DFT results

- Pb₃TiSn₂O₉ in P3m1, In on the Pb site (site 3 of 3), 1 in 6: r²SCAN substitution energy 1.20 eV